Simulation summary

| compound | space group | method | Reuss bulk modulus at 300 K from dispersion-corrected r2SCAN [GPa] | measured |
|---|---|---|---|---|
| chalcopyrite copper aluminium diselenide | - | r²SCAN+rVV10, Reuss's bound at 300 K | 72.4 | bulk modulus = 84 GPa (chalcopyrite) |
| BaGe7P12 | R-3 | r²SCAN+rVV10, Reuss's bound at 300 K | 50.5 | - |